compound & symmetry & measured & method & theoretical E_gap [eV] \\
\hline
triclinic Bi3 Ge6 O18 Pt1 & P1 & - & HSE06 hybrid DFT & 2.7 \\
orthorhombic F1 Nb2 O6 Sb1 & Imma & - & HSE06 hybrid DFT & 3.1 \\
ZnMnSn2O6 & R3 & - & HSE06 hybrid DFT & 2.1 \\
monoclinic Ca1 O12 Sn4 Sr3 & Pm & - & HSE06 hybrid DFT & 3.7 \\
orthorhombic Ba1 Cd1 Se4 Si1 & Ama2 & - & an optimally tuned hybrid with spin-orbit coupling & 3.8 \\
rhombohedral Ge1 In1 Te3 & R-3 & - & HSE06 hybrid DFT & 1.0 \\
monoclinic Al4 Cu4 Mo1 O32 S7 & Cm & - & DD-r²SCANH with spin-orbit coupling & 5.3 \\
orthorhombic Co1 Ga1 Zr1 & Imma & - & r2SCAN meta-GGA & 0.0 \\
tetragonal Se4 Si1 Zn2 & I-42m & - & HSE06 hybrid DFT & 3.1 \\
KI & Fm-3m & band gap 6.3 eV (rocksalt, 80 K, direct, Γ15(3/2)-Γ1 interband threshold, optical absorption) & HSE06 hybrid DFT & 4.9 \\
orthorhombic Bi3 O7 Ta1 & C2221 & - & DD-RSH-CAM with spin-orbit coupling & 3.5 \\
monoclinic In1 S6 Sc3 & C2/c & - & G0W0 with spin-orbit coupling & 2.6 \\